At the LDA level, Ti2SnPtS8 (space group P3m1) (remark: doubtful: it includes the strain energy of another functional's geometry) shows a ΔEf of -0.95 eV per atom.
According to LDA, La3Ag2NiGa2Sn (space group Imm2) (remark: doubtful: it includes the strain energy of another functional's geometry) has an E − E(Amm2 ordering) of 4.614 meV/atom.
According to DD-PBE0, BaMg2GaO4F (space group I4/mcm) has a theoretical energy band gap of 5.80 eV.
According to PBEsol, CsBH2F2 (space group P-4m2) (Pmm2 order with 0% unlike pairs) has an E − E(Imm2 ordering) of -70.63 meV/atom.